DD-PBE0 on HSE06 geometries predicts that B on Si's site next to P on Si's site in beta-Si3N4 (P63/m) (charge +1, spin 1/2, about C1 symmetry, nucleus: N with 3 Si at 1.74 Å, 2.83 Å from the atom with the most spin) has an isotropic hyperfine parameter A_iso of ¹⁴N of 5.73 MHz, a ¹⁴N anisotropic hyperfine constant b (A∥ = a + 2b) of 4.93 MHz, a CQ(¹⁴N) of -1.48 MHz and a spin-up minus spin-down electron count in the atom's Voronoi cell of 0.085 electrons.